Calculated properties

Calculations on Li2FeInO4 (Pm) (transition: Néel) with r2SCAN fit to orders yield a Curie-Weiss temperature by the fit to orders of -730 K, a magnon bandwidth by the fit to orders of 70 meV and a magnon speed by the fit to orders of 34.8 km/s.